First-principles data

Task: estimate the HSE06 on r2SCAN geometries result for an In atom (bonded to 6 O at 2.09 to 2.55 Å) in indium zinc oxide (amorphous, 2 In per 1 Zn) (defect-free, melt-quenched sample 7) (remark: such values missed their lab check, which had only other elements; a learned potential made the glass; the sign means little, as η is near 1).
Answer: ¹¹⁵In quadrupolar coupling constant C_Q -171 MHz

Task: estimate the HSE06 on r2SCAN geometries result for an In atom (bonded to 6 O and 1 H; to 6 O without the defect; 2.27 Å from the defect) at interstitial H (charge -1; as H on metal; nearest metals In at 1.8 Å, In at 2.3 Å, Ga at 2.5 Å, In at 3.2 Å and Ga at 3.5 Å) in indium gallium oxide (amorphous, 2 In per 1 Ga) (remark: such values missed their lab check, which had only other elements; a learned potential made the glass; usually not the lowest form at this charge).
Answer: ¹¹⁵In quadrupolar coupling constant C_Q 211 MHz

Task: estimate the HSE06 on r2SCAN geometries result for an In atom (bonded to 6 O; 2.72 Å from the defect) at interstitial H (charge -1; as a hydroxyl; nearest metals Zn at 2.5 Å, Zn at 2.6 Å, In at 2.7 Å, In at 2.7 Å and In at 2.8 Å) in indium zinc oxide (amorphous, 5 In per 1 Zn) (remark: such values missed their lab check, which had only other elements; a learned potential made the glass; it may ionize in a larger cell; metals trap two of the electrons, and in HSE06 such forms are almost never as stable as charge +1).
Answer: ¹¹⁵In quadrupolar coupling constant C_Q 149 MHz

Q: What does HSE06 on r2SCAN geometries give for an In atom (bonded to 5 O; 3.99 Å from the defect) at an O vacancy with one H 3.3 Å away (charge -1; as H on metal; the missing O was bonded to 3 In; the metals nearest to the vacant site are In at 1.4 Å, In at 1.9 Å, In at 2.3 Å, In at 3.1 Å and In at 3.8 Å) in amorphous In2O3 (remark: such values missed their lab check, which had only other elements; a learned potential made the glass; metals trap two of the electrons, and in HSE06 such forms are almost never as stable as charge +1)?
A: The ¹¹⁵In quadrupolar coupling constant C_Q is 333 MHz.